We ran r2SCAN+U on CuScF5 [C2/c] and found that its V/N is 13 Å^3/atom.